monoclinic PtTa2Te6 (C2/m) | r²SCAN+rVV10 | bulk modulus B_0: 33 GPa